DFT results

Calculations on Fe<sub>6</sub>PtPdNi<sub>4</sub> (P4mm) with DFT (PBEsol) yield a formation energy from the elements of 0.0 eV atom⁻¹.
Calculations on Sr6Co2C6P5N (Pm) with r2SCAN+rVV10 yield a Sr<sub>3</sub>CoC<sub>3</sub>N<sub>3</sub>–Sr<sub>3</sub>CoC<sub>3</sub>P<sub>3</sub> mixing energy (P63/m endmembers as reference) of 8.053 meV per atom.
Calculations on Ru<sub>5</sub>Rh<sub>2</sub>Al<sub>7</sub> (P2/m) with HISS yield a near-Fermi-level density of states (DOS, window half-width ≈ 0.4 eV) of 0.293 states/eV per atom.
With PBEsol+DMFT, we obtain for BaRuO3 (P63mc) a largest persistent d-electron local moment in the paramagnet of 0.761 Bohr magnetons and a maximum equal-time d-shell moment of 1.659 Bohr magnetons.
Calculations on V<sub>2</sub>Se<sub>3</sub>SH<sub>2</sub> (Pm) with DFT (LDA) (remark: doubtful: it includes the strain energy of another functional's geometry) yield a VSe<sub>2</sub>H–VS<sub>2</sub>H mixing energy (R3m endmembers as reference) of -0.265 meV per atom.
Calculations on La<sub>4</sub>PdNi (P4/mcc) with hybrid DFT (HSE06) yield a theoretical bandgap energy of 0.0 eV.
Calculations on the (100) surface of LaFe2AlO6 (Imm2) (8.4 Å film) with hybrid DFT (HSE06) yield a valence band maximum below the vacuum level of 6.6 eV.
Calculations on Nb substituting for Ti in Cr2TiTa2C5 (R3m) (1 in 4) with DFT (r2SCAN) (remark: not the ground state) yield an energy of substitution of 0.7 eV.
With PET-OMAD-S (machine-learned potential), we obtain for La<sub>2</sub>Pt<sub>2</sub>Mg (P4/mbm) a formation energy from the elements of -1.0 eV atom⁻¹.
With DFT (PBEsol), we obtain for the Ti<sub>4</sub>VFe<sub>5</sub>(101) surface (P4/mmm) (11.4 Å film) a near-Fermi-level density of states (DOS, window half-width ≈ 0.2 eV) of 0.708 states/eV per atom, a spin polarisation near the Fermi level of 12.22 % and a maximum spin magnetic moment on a single atom of 0.590 Bohr magnetons.
Calculations on Ca2Ag3AuGe2S8 (P2) with DFT (r2SCAN) yield a hole eff. mass (directional harmonic avg.) of 0.982 m_0.
Calculations on Mg2ZnSnSe4 (I-42m) with hybrid DFT (HSE06) yield a hole eff. mass (directional harmonic avg.) of 0.672 m_0.
With hybrid DFT (HSE06), we obtain for Tl on the Hg site (Tl<sub>Hg</sub>) in HgGaAlS<sub>3</sub>Se (P1) (1 in 5) a theoretical width of the largest electronic gap close to E<sub>F</sub> of 1.277 eV, a theoretical E<sub>gap</sub> (HOMO-LUMO) of 0.438 eV, a net magnetic moment of the simulation cell (spin only) of 1 Bohr magnetons and a maximum spin magnetic moment on a single atom of 0.220 Bohr magnetons.
Calculations on Ir2AlInO8 (P-1) with mBEEF yield a theoretical bandgap energy of 0.0 eV.
With DFT (PBEsol), we obtain for In on the vanadium site (In<sub>V</sub>) in CaV<sub>2</sub>O<sub>5</sub> (Pmmn) (1 in 8) (remark: not the ground state) an energy of substitution of 2.7 eV.
With MEAM (force field), we obtain for the (110) surface of Co2Pt (I4/mmm) (7.4 Å film) a γ<sub>surf</sub> of 2.3 J/m2.
With hybrid DFT (HSE06), we obtain for Ca<sub>4</sub>Fe<sub>4</sub>P<sub>4</sub>C<sub>3</sub>N (I4mm) a formation energy from the elements of -0.3 eV atom⁻¹.
With PET-OMat-S+D3(BJ) (machine-learned potential), we obtain for P on the Sb site (P<sub>Sb</sub>) in Bi<sub>2</sub>Sb<sub>2</sub>STe<sub>5</sub> (P-1) (1 in 6) an energy of substitution of 0.9 eV.
With r2SCAN+SOC, we obtain for Sc on the Co site (Sc<sub>Co</sub>) in B2 CoFe (12.5% Sc) a near-Fermi-level density of states (DOS, window half-width ≈ 0.4 eV) of 0.419 states/eV per atom, a net magnetic moment of the simulation cell (spin only) of 34.17 Bohr magnetons, a maximum spin magnetic moment on a single atom of 2.899 Bohr magnetons and a highest atom-resolved orbital moment m<sub>L</sub> in absolute value of 0.065 Bohr magnetons.
With hybrid DFT (HSE06), we obtain for a neutral Ni antisite on the Co site (Ni<sub>Co</sub>) in MoCoNi<sub>2</sub>Si<sub>5</sub> (I-4m2) (45-atom cell, from the pure elements) (remark: doubtful: it includes the strain energy of another functional's geometry) a defect formation enthalpy ΔH<sub>f</sub> of -0.2 eV.
Calculations on the ZrTi<sub>2</sub>Nb<sub>2</sub>N<sub>5</sub>(110) surface (I4mm) (4.4 Å film) with r2SCAN+D3(BJ) yield a near-Fermi-level density of states (DOS, window half-width ≈ 0.2 eV) of 0.583 states/eV per atom.
Calculations on Se substituting for S (4-fold site) in Pd3S8 (R-3) (1 in 24) with DFT (r2SCAN) yield a cell length a of 8.428 Å, a unit-cell parameter c of 9.921 Å, a mean dopant–nearest-neighbour distance of 2.167 Å and a relative variation of the volume per atom of 1.008 %.
With DFT (PBEsol), we obtain for the BaHOCl(010) surface (Pnma) (9.5 Å film) a CBM depth below vacuum of 1.1 eV.
With DFT (PBEsol), we obtain for Pt<sub>5</sub>Cu<sub>7</sub> (P3m1) an elastic stiffness c33 of 326.5 GPa, an elastic stiffness c44 of 57.41 GPa and a polycrystalline Poisson's ratio ν (Hill average) of 0.333.